{"formula": "C14H11NO4S", "sg": "P-1", "xc": "r2SCAN+rVV10", "mean Bader effective charge Q_B of C [e]": 0.18, "mean Bader effective charge Q_B of H [e]": 0.08, "mean Bader effective charge Q_B of O [e]": -1.27, "mean Bader effective charge Q_B of N [e]": -1.42, "mean Bader effective charge Q_B of S [e]": 3.13}
{"formula": "Na5CsSe3", "sg": "Cmcm", "xc": "HSE06", "computed lowest direct bandgap [eV]": 2.90, "computed band gap with SOC [eV]": 2.82}
{"formula": "BiYO2S", "sg": "P3m1", "xc": "r2SCAN", "modulus of rigidity [GPa]": 54.6, "modulus of elasticity in tension [GPa]": 141, "Poisson's coefficient ν": 0.29, "theoretical density [g cm⁻³]": 6.88, "incompressibility K [GPa]": 114, "elastic anisotropy (universal index)": 0.15}
{"formula": "antiperovskite InTi3C", "xc": "r2SCAN", "volume-normalised absorption cross-section of a small spherical particle in water over 400–700 nm [μm²/μm³]": 11, "volume-normalised absorption cross-section of a small spherical particle in water over 700–1350 nm [μm²/μm³]": 4.9}
{"formula": "C24H18Cl4N2O8", "sg": "P-1", "xc": "r2SCAN+rVV10 shifted to the HSE06 gap", "refractive index in the long-wavelength limit": 1.89, "ε_∞": 3.57, "index of refraction at 589 nm": 1.99, "long-wavelength birefringence": 0.446, "birefringence Δn at 589 nm": 0.531, "energy at which direct absorption first reaches 1 per micrometre [eV]": 1.60}
{"formula": "InRh2Ca2", "sg": "C2/c", "xc": "r2SCAN", "electron occupation of the 4d subshell per rhodium atom": 8.7, "band center ε_4d − E_F of occupied Rh states [eV]": -1.83, "electron occupation of the 5s subshell per indium atom": 1.4, "band center ε_5s − E_F of occupied In states [eV]": -5.73, "electron occupation of the 5p subshell per indium atom": 2.3, "band center ε_5p − E_F of occupied In states [eV]": -2.39}
{"formula": "Y2TeO6", "sg": "P21/c", "xc": "r2SCAN", "electron effective mass m_n* (density of states) [m_0]": 0.84, "conduction-band effective DOS at 300 K [per cm³]": 1.9e+19, "ΔE to next CB [eV]": 0.03, "hole eff. mass [m_0]": 6.4, "m_h* (DOS) [m_0]": 8.6, "valence-band effective DOS at 300 K [per cm³]": 6.3e+20}
{"formula": "Al2VNb", "sg": "P4/mmm", "xc": "r2SCAN", "reflectance trough wavelength [nm]": 410, "reflectance at the dip minimum [%]": 47}
{"formula": "ZnPt6Ni8", "sg": "P-1", "xc": "r2SCAN", "D(E_F) with spin-orbit interaction [per eV per atom]": 0.94, "atomisation energy per atom including spin-orbit effects [eV atom⁻¹]": 4.72}
{"formula": "Pb2RaBr6", "sg": "P-31m", "xc": "r2SCAN+rVV10", "electron effective mass in the ab plane [m_0]": 0.44, "electron effective mass m_e* along the c direction [m_0]": 0.93}
{"formula": "RuMnCrSi", "sg": "F-43m", "xc": "r2SCAN", "shortest Cr–Mn distance [Å]": 2.55, "shortest Cr–Si distance [Å]": 2.55, "shortest Mn–Ru distance [Å]": 2.55}
{"formula": "Ni2AgSe3", "sg": "P-3m1", "xc": "r2SCAN", "CIE 1976 lightness": 77, "CIELAB red-green coordinate a*": 0.00, "CIE b*": 2, "C* value in CIELAB color space": 2}
{"formula": "Sn3AsSe6", "sg": "P21/m", "xc": "r2SCAN+rVV10", "modulus of rigidity [GPa]": 14.7, "modulus of elasticity in tension [GPa]": 38.1, "Poisson's coefficient ν": 0.29, "theoretical density [g cm⁻³]": 5.79, "incompressibility K [GPa]": 27.8, "elastic anisotropy (universal index)": 2.3}
{"formula": "C21H16N2O", "sg": "Cc", "xc": "HSE06", "computed lowest direct bandgap [eV]": 2.24, "computed band gap with SOC [eV]": 2.24}
{"formula": "SnZnSbAs", "sg": "I212121", "xc": "r2SCAN+rVV10", "D(E_F) with spin-orbit interaction [per eV per atom]": 0.002}
{"formula": "BaNiC2O6", "sg": "R-3", "xc": "r2SCAN+U", "in-plane (ab) hole effective mass [m_0]": 3.2, "c-axis hole mass m_h,c [m_0]": 8.7}